Computed values

DFT-HSE06 gives Mg2Al3GaGe2N8 [Cm] (remark: doubtful: it includes the strain energy of another functional's geometry) a mixing energy relative to MgGa2GeN4 and MgAl2GeN4 in the Amm2 structure of 1.130 meV per atom.